First-principles data

1. H4SnNBr3 (R3, No. 146): GAM (remark: without LO-TO splitting) top optical phonon 3480 cm-1
2. Mg2Zn5STe6 (R3m, No. 160), using the Cd2Zn5STe6 cell parameters: hybrid DFT (HSE06) computed band gap 1.68 eV
3. Zn2Ga2O5 (R3m), on the lattice of Cd2Ga2O5: hybrid DFT (HSE06) computed smallest direct gap 2.278 eV
4. CuTaO3 (R-3c): SevenNet-l3i5+D3(BJ) (machine-learned potential) lowest optical phonon at the zone centre (negative if imaginary) 54.80 cm⁻¹
5. Ag3InGa2Te6 (C2): DFT (r2SCAN) volume 31.8 Å³/atom
6. VNiSi (Imma, No. 74): BEEF-vdW energy of formation -0.51 eV/atom
7. CaLaMg4 (Imm2, No. 44), using the CaLaIn4 cell parameters: DFT (r2SCAN) lowest optical phonon at the zone centre (negative if imaginary) 66.76 cm⁻¹
8. ordered Ga0.4Al0.6P (C2, No. 5): DFT (r2SCAN) transverse speed of sound in a polycrystal 4.210 km/s, elastic Debye temperature 509.3 K
9. Ta2WCu (Fm-3m, No. 225): vdW-DF-cx density of states within about 0.2 eV of the Fermi level 0.844 states/eV per atom, mean Fermi velocity 3.480 10⁵ m/s
10. AgRb2VO4 (I-42m, No. 121), under 2.5 GPa pressure: BLYP mean electronic relative permittivity 3.356, long-wavelength refractive index (mean over directions) 1.832, birefringence (extraordinary less ordinary index) 0.171
11. silver indium telluride (AgInTe2) (I-42m, No. 121), +1% biaxial strain in (110), no Poisson relaxation: DFT-PBEsol energy relative to the unstrained cell 0.945 meV/atom, mean in-plane stress, positive in tension 0.446 GPa
12. Zn4S2SeTe (P3m1, No. 156): DFT (r2SCAN) lattice constant a 3.988 Å, lattice constant c 13.07 Å, density 4.909 g/cm³, mean distance to the nearest neighbour 2.397 Å
13. In2CuGa3O6 (C2/m, No. 12): hybrid DFT (HSE06) volume 12.2 Å³/atom
14. Ca2MgO3 (P-3m1): DFT (r2SCAN) lattice constant a 3.257 Å, lattice constant c 8.000 Å, density 3.445 g/cm³, mean distance to the nearest neighbour 2.284 Å
15. Ca2PtAu (Fm-3m, No. 225): DFT (r2SCAN) bulk modulus 66 GPa
16. Pb2CdI6 (P-31m), at 1.5 GPa: TASK computed smallest direct gap 3.584 eV
17. tantalum diselenide (TaSe2) (P-6m2, No. 187), (0001) in-plane biaxial strain of -1%: r2SCAN+D3(BJ) strain normal to the (0001) plane 0.292 %
18. Cs2Ga2BiAsO (Cm, No. 8): SevenNet-l3i5 (machine-learned potential) bulk modulus 11 GPa
19. MgHfSb (P4/nmm, No. 129): rev-vdW-DF2 computed band gap 0.00 eV
20. Al4S4TeSe (Imm2, No. 44): DFT-PBEsol volume 24.4 Å³/atom
21. 2H-gold, [11-20] axis strained uniaxially by -1%: HSE12s computed band gap 0.00 eV; vs lab value: unstrained Au (phase not stated): band gap 0 eV (a metal, no gap)
22. K2NaBi (P63/mmc, No. 194), (0001) in-plane biaxial strain of -1%: MACE-MPA-0 (machine-learned potential) (remark: without LO-TO splitting) top optical phonon 140 cm-1
23. Pb3GeO4 (I4mm, No. 107): DFT (r2SCAN) (remark: without LO-TO splitting) top optical phonon 519 cm-1
24. NiGeO3 (R3c, No. 161): hybrid DFT (HSE06) (remark: not the ground state) largest spin moment on one atom 1.730 μB